{"compound": "PdAg4Sn", "space_group": "C2/m", "method": "r2SCAN+SOC", "remark": "doubtful: it includes the strain energy of another functional's geometry", "formation enthalpy [eV atom⁻¹]": -0.07}
{"compound": "calcium iridate (CaIrO3)", "space_group": "R-3, #148", "system": "(0001) facet, 9.7 Å thick film", "method": "PBEsol+SOC", "remark": "doubtful: it includes the strain energy of another functional's geometry", "surface energy [J m⁻²]": 0.62}
{"compound": "IrCo3", "space_group": "P-6m2", "method": "MACE-MPA-0 (machine-learned potential)", "formation enthalpy [eV atom⁻¹]": 0.06}
{"compound": "titanium disulfide (TiS2)", "space_group": "I41/amd, #141", "system": "Sn_Ti center, substituted fraction x = 1/8", "method": "optB88-vdW", "remark": "doubtful: it includes the strain energy of another functional's geometry", "energy of substitution [eV]": 3.55}
{"compound": "MgZn2Al2(100) surface", "space_group": "I4/mmm, #139", "system": "5.8 Å thick film", "method": "DFT (LDA)", "workfunction [eV]": 4.14}
{"compound": "KMnF3", "space_group": "I4/mcm", "method": "DFT-PBEsol", "theoretical widest gap in the density of states around E_F [eV]": 2.354, "theoretical highest occupied to lowest unoccupied eigenvalue gap [eV]": 2.354}
{"compound": "CaNb2Ru3", "space_group": "P4/mmm", "system": "Au substituting for Ru (14-fold site), 1 in 12", "method": "DFT-r2SCAN", "density of electronic states g(E) within roughly 0.4 eV on either side of the Fermi level [states/eV per atom]": 0.602}
{"compound": "Y3Ag2Si4", "space_group": "C2/m", "system": "(010) surface, 4.2 Å film", "method": "DFT-PBEsol", "density of electronic states g(E) within roughly 0.2 eV on either side of the Fermi level [states/eV per atom]": 0.645}
{"compound": "YSc2InN", "space_group": "P2/m, #10", "system": "Ti_Sc center, substituted fraction x = 1/12", "method": "r2SCAN+SOC", "remark": "doubtful: it includes the strain energy of another functional's geometry", "energy of substitution [eV]": 0.93}
{"compound": "NaAuPbTe2", "space_group": "P-1, #2", "system": "Sc_Pb center, substituted fraction x = 1/6", "method": "DFT-r2SCAN", "cell length a [Å]": 4.858, "cell length b [Å]": 7.985, "cell length c [Å]": 8.202, "doped-site bond distance d_avg, averaged over the 6 nearest neighbours [Å]": 3.011, "relative change in volume per atom [%]": -3.526}
{"compound": "Hf2Ti4In3(100) surface", "space_group": "C2/m, #12", "system": "6.9 Å thick film", "method": "vdW-DF-cx", "workfunction [eV]": 3.45}
{"compound": "ordered MoS0.25Te1.75", "space_group": "P1, #1", "system": "neutral V_Te center (site 7 of 7), pure-element reservoirs, 24-atom supercell", "method": "rVV10", "formation energy E_f [eV]": 2.46}
{"compound": "vacancy-ordered double perovskite cesium zirconium chloride", "system": "neutral V_Cs center, pure-element reservoirs, 36-atom supercell", "method": "optB88-vdW", "remark": "doubtful: it includes the strain energy of another functional's geometry", "formation energy E_f [eV]": 6.42}
{"compound": "BiNbO4", "space_group": "I41/a", "system": "neutral O vacancy, 24-atom cell", "method": "PBEsol+DMFT", "largest screened d-shell local moment in the paramagnetic phase [Bohr magnetons]": 0.000, "largest instantaneous d-shell moment m_inst [Bohr magnetons]": 1.425}
{"compound": "TaRhAl2", "space_group": "P4/mmm, #123", "system": "W_Ta center, substituted fraction x = 1/8", "method": "vdW-DF2", "remark": "doubtful: it includes the strain energy of another functional's geometry", "energy of substitution [eV]": 0.75}
{"compound": "Ca3Pt3NiPd2Ge6", "space_group": "F222, #22", "method": "DFT-PBEsol", "remark": "doubtful: the cell and its end members may not have kept one structure", "mixing energy relative to CaPtPdGe2 and CaPtNiGe2 in the I-4m2 structure [meV/atom]": -6.042}